Formula; Space group; System; Method; Remark; Result
amorphous SiO2 on amorphous InGaZnO4 (model 2); -; "Ga atom (bonded to 5 O at 1.87 to 2.02 Å; 1.1 Å into the amorphous InGaZnO4 from the interface) in a stack"; r²SCAN ΔSCF on HSE06 geometries; "atoms' shifts narrowly missed their lab check; one small model of the interface"; ΔE_B(Ga 2p) referenced to the average line position inside the a-InGaZnO4 layer 0.00 eV
vacancy-compensated Al-doped ZrO2 (monoclinic, P21/c) with 6.25% Al on cation sites and 1.56% vacancies on O sites; -; lattice-matched to the polar phase's (001) plane under +1% biaxial strain, own minimum-energy orientation, cation disorder from a single Zr30Al2O63 SQS; HSE06 on r²SCAN+rVV10 geometries; not checked against measurements; relative energy with respect to the ferroelectric Pca2_1 film -61.6 meV per formula unit
a-InGaZnO4 obtained at a quenching rate of 3 K ps⁻¹; -; "O atom (neighbours Ga at 1.88 Å (which has 4 O), Ga at 2.00 Å (3 O), Zn at 2.08 Å (4 O), Zn at 2.30 Å (4 O); 2.47 Å from the defect) at an O vacancy (charge 0; the missing O was bonded to 2 Ga and 2 Zn; nearest metals Ga at 1.5 Å, Zn at 1.8 Å, Zn at 1.9 Å, Ga at 2.4 Å and Zn at 3.5 Å)"; r²SCAN with half a core hole; "such values missed their lab check; a learned potential made the glass"; "chemical shift of the O K absorption edge onset vs. the same atom with the defect absent -0.21 eV; defect-induced shift of the same atom's O K-edge absorption centroid -0.48 eV"
cubic yttrium oxide; -; ruthenium-for-yttrium substitution (Ru_Y), site 8a, first coordination shell 6 × O, average site–O distance 2.28 Å; DD-RSH-CAM; "the carriers may be the host's own; a charge may not be stable"; most positive stable charge state 4 e
amorphous InGaZnO_x (In/Ga/Zn molar ratio 1/1/4); -; Ga atom (bonded to 4 O at 1.84 to 1.87 Å), pristine structure from quench run 4; r²SCAN with semicore states; "such values missed their lab check; a learned potential made the glass"; ⁷¹Ga quadrupolar coupling constant C_Q 8.8 MHz
amorphous SiO2 with 4.1 × 10¹⁴ F atoms/cm²; -; reaction F* + SiMe3(NMe2) → NMe2* + SiMe3F (SiMe3(NMe2) = (dimethylamino)trimethylsilane), 1.45 nm² surface unit cell, gas-phase pressure of 10 Pa; transition-state theory on rev-vdW-DF2//r²SCAN+rVV10; "this method missed its lab check on sticking probabilities; one patch of a glass that a learned potential made; the slab has a lower form; with estimated vibrations"; log10[k(250 °C)/s⁻¹] for the adsorbed precursor state reacting -0.7
Na2Tl; C2221; r2SCAN structure, axes a < c < b; r2SCAN; its Fermi surface is small, so slight doping could change this greatly; Sharvin conductance per unit area through the (111) plane 0.0472 ×10¹⁵ S/m²
the gas-phase dissociative ionization e⁻ + InBr3(NHMe2) → InBr3 + HNMe2⁺ + 2 e⁻; -; -; PBE0-D3(BJ)//ωB97X-D3(BJ); not checked against measurements; 0 K thermochemical threshold energy 9.44 eV
gas-phase dissociative electron attachment e⁻ + AlMe3(AsH3) → AlMe2(AsH3) + CH3⁻; -; -; PBE0-D3(BJ)//ωB97X-D3(BJ); not checked against measurements; 0 K thermochemical threshold energy 3.46 eV
gas-phase dissociative ionization e⁻ + Ru(CO)4(CNMe) → Ru(CO)4⁺ + CNMe + 2 e⁻; -; CNMe: methyl isocyanide; B2GP-PLYP-D3(BJ)//ωB97X-D3(BJ); not checked against measurements; 0 K thermochemical threshold energy 9.55 eV
α-alumina; R-3c, No. 167; cobalt-for-aluminum substitution (Co_Al), lowest-energy configuration for each charge state; HSE06; "the supercell may bias an open shell's anisotropy; not checked against measurements"; "slope of defect formation energy vs. (001) biaxial tensile strain, charge state +1, Fermi level at VBM 78 meV/%; first derivative of the defect formation energy with respect to tensile strain, [100] uniaxial stress, q = +1, Fermi level pinned at the top of the valence band 27 meV/%"
amorphous In-Ga-Zn oxide (In:Ga:Zn = 1:1:2); -; "H atom (neighbours Ga at 1.66 Å (which has 3 O), Zn at 1.77 Å (3 O); nearest O at 2.79 and 2.84 Å) at an O vacancy holding one H (charge +1; as H on metal; the missing O was bonded to 1 Ga and 2 Zn; nearest metals Ga at 1.8 Å, Zn at 2.0 Å, Zn at 2.5 Å, Zn at 3.5 Å and Zn at 3.7 Å)"; HSE06 on r²SCAN geometries; "such values missed their lab check, which had only other elements; a learned potential made the glass"; "nuclear quadrupole coupling constant C_Q of ²H 0.070 MHz; electric-field-gradient (EFG) asymmetry η 0.28"
polar o-HfO2 with 6.25% of the cations replaced by Al and 1.56% of the O sites left vacant as compensation; -; single-domain (111) epitaxial film at +2% in-plane biaxial strain, single Hf30Al2O63 SQS, 1 ∥ long axis, 3 ∥ polarization defined relative to the fluorite phase; r²SCAN+rVV10; not checked against measurements; "stiffness coefficient C44 75 GPa; stiffness coefficient C55 27 GPa; stiffness coefficient C66 96 GPa"
gaseous Sr(allyl)2⁻; -; doublet, anion of: bis(allyl)strontium; ωB97X-D3(BJ); -; "Hirshfeld charge on Sr 0.06 e; Hirshfeld charge on each allyl ligand -0.53 e; unpaired spin population on strontium from Hirshfeld analysis 0.90; Hirshfeld spin population on each allyl ligand 0.05"
isolated Pb atom on substrate-free 1H-MoS2 single layer with a through-thickness S divacancy, one S atom missing from each face at the same lateral site; -; -; HSE06+rVV10 on r²SCAN+rVV10 geometries; not checked against measurements; E_b for penetration through the sheet, from the landing site 3.90 eV
NiSi; Pmmn; with the a axis shorter than b; r2SCAN; not checked against measurements; "S_F, summed over both spins 22.6 Å⁻²; mean Fermi velocity v_F 7.14 ×10⁵ m/s; N(E_F) 0.252 states/(eV atom)"
Ba-doped tetragonal (P42/nmc) HfO2 with Ba on 3.12% of cation sites and compensating vacancies on 1.56% of O sites; -; lattice-matched to the polar phase's (111) plane under -1% biaxial strain, own minimum-energy orientation, cation disorder from a single Hf31BaO63 SQS; r2SCAN; "the same calculation in r2SCAN+rVV10 missed its lab check; the tetragonal cell is distorted, and is tetragonal only on average"; relative energy with respect to the ferroelectric Pca2_1 film 53.4 meV per formula unit
unsupported 5-cation-layer (111) slab cleaved from ferroelectric o-ZrO2 (Pca21); -; bulk P ∥ c, 1×2 cell, 3 × [F⁻(ads) on the +P face, substitutional F_O on the −P face] per 92 Å² cell; one-shot HSE06 on r²SCAN+rVV10 orbitals and geometries; "this method missed its lab check; the k-mesh can miss a band edge"; "ionization energy from the bulk VBM at the positive polar surface 7.85 eV; E_vac − E_VBM(bulk) at the negative polar surface 7.47 eV"
rhodium; Fm-3m, No. 225; unsupported 0.67-nm-thick nanosheet with (110) faces, made, thickness: 5 atomic layers, top-side adsorbate: ordered Cl at 9.8 atoms/nm², temperature: 300 K, transport direction: [1-10]; r2SCAN; "not checked against measurements; magnetic here, unlike the bulk, perhaps spuriously; functionals differ widely on its moments; the adsorbed atoms are so close that they probably repel and overlap"; "ballistic conductance per width G/W at -0.2 eV relative to the Fermi level 14.7 G₀/nm; ballistic conductance per width G/W at -0.1 eV relative to the Fermi level 15.2 G₀/nm; ballistic conductance per width G/W at +0.1 eV relative to the Fermi level 14.3 G₀/nm; ballistic conductance per width G/W at +0.2 eV relative to the Fermi level 13.4 G₀/nm"
Si–O bond-breaking reaction in the etching of SiO2 by aqueous HF2⁻ with NH4⁺, modeled by the Si(OH)F2-OSiH3 cluster; -; with 3 extra waters treated explicitly, 1 mol L⁻¹ preassembled etchant, via an associative path other than the lowest path identified; LC-ωPBE-D3(BJ)/SMD//B3LYP-D4; this method missed its lab check; Gibbs energy of activation at 25 °C taken as the largest increase from the reactants or any preceding minimum 43.5 kJ mol⁻¹
H interstitial in amorphous In-Ga-Zn-O (In:Ga:Zn = 1:3:6); -; defect charge +1, OH group bound through O to Ga, In and Zn at 1.91, 2.23 and 2.24 Å, respectively, next-nearest O at 1.74 Å from H; r2SCAN; "a learned potential made the glass; this method's wavenumbers just missed their lab check"; "harmonic O–H stretch wavenumber 3132 cm^-1; r(O–H) 0.994 angstrom; Bader net charge on hydrogen 0.61 e"
OH-covered wurtzite CoO(0001) (5.7 bridging OH/nm²) as a model for the native oxide on Co; -; reaction Mo(CO)6 → Mo(CO)5* + CO, slab cell with a surface area of 1.40 nm²; HSE06-D3(BJ)//r²SCAN+rVV10; not checked against measurements; "ΔE_r for forming the adsorbed products from the non-interacting reactants 0.44 eV; overall reaction energy, separated reactants to separated products 0.13 eV; ΔE_des (gaseous product) -0.31 eV"
AlMe3 adsorbed on GaN(0001), with OH on three in four of the top Ga atoms and H2O on the rest; -; non-dissociative adsorption, θ = 0.95 nm⁻²; ωB97M-V//r²SCAN+rVV10; "not checked against measurements; the slab has an unscreened polarization field; counts from the monomer, though the vapour can be largely dimers; the surface is metastable, as it has a lower form; at best metastable, as a reacted form is lower in r2SCAN+rVV10"; adsorption energy (negative if bound) -1.27 eV
wurtzite GaN with Zn on 16.7% of the cation sites and Zr on 16.7% of the cation sites; -; (0001) film at 0% biaxial strain, one quasi-random Ga32Zn8Zr8N48 cell, single domain; r²SCAN+rVV10; -; "clamped-ion piezoelectric constant e33 -0.93 C m⁻²; ionic contribution to the piezoelectric coefficient e33 2.71 C m⁻²; elastic constant C33 without internal-strain relaxation 397 GPa"